First-principles data

Within DFT-PBEsol, an antimony substitutional on tin (site 4 of 4) in Sn4Cu3Ag9 (Pm, no. 6) (1 in 8) is found to have an energy of substitution of 0.26 eV. S substituting for Si (site 2 of 2) in B3Si (Imma) (1 in 8) was studied in DFT-HSE06, where its energy of substitution equals -0.32 eV. Within DFT (LDA), a zirconium substitutional on palladium (site 3 of 3) in tetragonal palladium sulfide (1 in 16) (remark: doubtful: it includes the strain energy of another functional's geometry) is found to have an energy of substitution of -2.16 eV. Within PET-MAD-S 1.6 (machine-learned potential), a lanthanum substitutional on calcium in Ni2YCaAs2 (P-3m1, no. 164) (1 in 4) is found to have an energy of substitution of -0.84 eV. A gallium substitutional on indium in SnInSb2 (R-3m, no. 166) (1 in 7) was studied in DFT-PBEsol, where its energy of substitution equals 0.13 eV. Within r2SCAN+rVV10+SOC, a zinc substitutional on lithium in CdLiPSe4 (I-4, no. 82) (1 in 5) (remark: doubtful: it includes the strain energy of another functional's geometry) is found to have an energy of substitution of 2.23 eV. A molybdenum substitutional on niobium in L21 AlCo2Nb (1 in 8) was studied in DFT-r2SCAN, where its energy of substitution equals 0.79 eV. Within DFT-PBEsol, an indium substitutional on strontium in strontium lutetium oxide (Cmcm, no. 63) (1 in 4) is found to have an energy of substitution of 4.66 eV. Hf substituting for Zr in ZrIrPt2 (P4/mmm) (1 in 8) was studied in DFT-r2SCAN, where its energy of substitution equals -0.15 eV. A tin substitutional on silicon in A15 trimolybdenum silicide (Pm-3n, no. 223) (1 in 8) was studied in DFT (LDA) (remark: doubtful: it includes the strain energy of another functional's geometry), where its energy of substitution equals 1.71 eV. Within r2SCAN+SOC, a gallium substitutional on indium in InSc2Se (R-3m, no. 166) (1 in 7) (remark: doubtful: it includes the strain energy of another functional's geometry) is found to have an energy of substitution of -0.06 eV. A ruthenium substitutional on indium in zincblende indium arsenide (1 in 16) was studied in DFT-PBEsol, where its energy of substitution equals 2.00 eV. Within r2SCAN+D3(BJ), Ag substituting for Na (6-fold site) in Fr2Na3I5 (C2/m) (1 in 9) (remark: doubtful: it includes the strain energy of another functional's geometry) is found to have an energy of substitution of 2.74 eV. Within DFT-r2SCAN, a cobalt substitutional on copper in NiCu2AsS4 (I-42m, no. 121) (1 in 8) is found to have an energy of substitution of 0.27 eV. Within DFT-r2SCAN, a substitutional nickel dopant in fcc ruthenium (1 in 27) is found to have an energy of substitution of 0.20 eV. A cobalt substitutional on tin (6-fold site) in tritin tetroxide (P21/c, no. 14) (1 in 12) was studied in rVV10 (remark: doubtful), where its energy of substitution equals 2.94 eV.